According to GGA-PBE, PdNiGe₂(010) (space group Pmc2₁, no. 26) (18.0 Å film) has an electronic density of states near the Fermi level (within about 0.2 eV) of 0.426 states/eV per atom.

At the GGA-PBE level, ordered Zr₀.₅Ti₀.₅Ge(010) (space group Amm2, no. 38) (5.8 Å film) shows an electronic density of states near the Fermi level (within about 0.2 eV) of 0.880 states/eV per atom.

According to LDA, a (001)-oriented film of TiRuSi (about 7 Å thick (on the ordered crystal's own axes)) has an electronic density of states near the Fermi level (within about 0.2 eV) of 1.067 states/eV per atom.

According to GGA-PBE, TaVN₂(112̄0) (space group P6̄m2, no. 187) (7.2 Å film) has an electronic density of states near the Fermi level (within about 0.2 eV) of 0.682 states/eV per atom.